Calculated properties

Mo4TaW4 (I4/mmm) by r2SCAN+SOC → near-Fermi-level density of states (DOS, window half-width ≈ 0.2 eV) 0.432 states/eV per atom
AuC2Ti4Zn(11-20) slab (P-6m2), 4.5 Å film by r2SCAN+SOC → near-Fermi-level density of states (DOS, window half-width ≈ 0.2 eV) 0.739 states/eV per atom
Ag2Au5(0 0 1) slab (C2/c), 14.9 Å film by HSE06 hybrid DFT → near-Fermi-level density of states (DOS, window half-width ≈ 0.2 eV) 0.218 states/eV per atom
ordered Mg0.5Cd0.5Te(0 1 0) slab (C2/m), 10.5 Å film by DFT-LDA (remark: doubtful) → near-Fermi-level density of states (DOS, window half-width ≈ 0.2 eV) 0.273 states/eV per atom
SrZn2(10-10) slab (P63/mmc), 15.0 Å film by DFT (PBEsol) → near-Fermi-level density of states (DOS, window half-width ≈ 0.2 eV) 0.572 states/eV per atom
SrPdSb (I41md), (100) surface, 6.7 Å film by HSE06 hybrid DFT (remark: doubtful) → near-Fermi-level density of states (DOS, window half-width ≈ 0.2 eV) 0.539 states/eV per atom
CuGaPt2Sr(1 0 0) slab (I-4m2), 6.3 Å film by r2SCAN+SOC (remark: doubtful) → near-Fermi-level density of states (DOS, window half-width ≈ 0.2 eV) 0.343 states/eV per atom
TiCo3Al2 (P4/mmm) by DFT-LDA → near-Fermi-level density of states (DOS, window half-width ≈ 0.2 eV) 0.677 states/eV per atom, spin polarisation near the Fermi level 7.76 %, maximum local spin moment 0.244 μ_B
AuCaLaZn(1 1 0) slab (F-43m), 7.7 Å film by HSE06 hybrid DFT → near-Fermi-level density of states (DOS, window half-width ≈ 0.2 eV) 0.759 states/eV per atom
AlN2W(11-20) slab (P3m1), 7.5 Å film by optB86b-vdW → near-Fermi-level density of states (DOS, window half-width ≈ 0.2 eV) 0.206 states/eV per atom
HgLaPd(10-10) slab (P-62m), 20.0 Å film by SCAN+rVV10 → near-Fermi-level density of states (DOS, window half-width ≈ 0.2 eV) 0.707 states/eV per atom
AuBi2Mg6 (P-62m) by r2SCAN meta-GGA → near-Fermi-level density of states (DOS, window half-width ≈ 0.2 eV) 0.167 states/eV per atom
Co2Pt, (001)-oriented film, about 11 Å thick, with Fe for the outermost Co by HSE06 hybrid DFT → near-Fermi-level density of states (DOS, window half-width ≈ 0.2 eV) 0.341 states/eV per atom, maximum local spin moment 3.439 μ_B
FeSc5 (C2/m) by r2SCAN+rVV10 → near-Fermi-level density of states (DOS, window half-width ≈ 0.2 eV) 1.048 states/eV per atom
Ba8AuIn2 (C2/m), (001) surface, 7.6 Å film by vdW-DF2 → near-Fermi-level density of states (DOS, window half-width ≈ 0.2 eV) 1.061 states/eV per atom
CoCu4Ni(0 1 0) slab (Cm), 6.1 Å film by DFT (PBEsol) → near-Fermi-level density of states (DOS, window half-width ≈ 0.2 eV) 0.894 states/eV per atom, spin polarisation near the Fermi level -57.52 %, maximum local spin moment 1.785 μ_B